| formula | space group | theory | lowest optical phonon at the zone centre (negative if imaginary) [cm⁻¹] |
|---|---|---|---|
| Sr3Ir | P6322 | HSE06 | 54.02 |